the (0 0 1) CoRh4 surface (space group C2/m) (film thickness 16.8 Å) was studied in DFT (PBEsol), where its calculated bandgap energy equals 0.0 eV.

Bi2GaTi3Zr3 (space group P-62m) was studied in DFT (r2SCAN), where its calculated bandgap energy equals 0.0 eV.